InAlN2 (R3m), -1.5% biaxial strain in the (10-10) plane | B3PW91 | calculated bandgap energy 2.4 eV [measured: Al0.5In0.5N (alloy, wurtzite, P63mc): optical gap = 2.56 eV (film, sputtered on sapphire, degenerate n-type 10^20-10^21 cm-3, Burstein-Moss shifted)]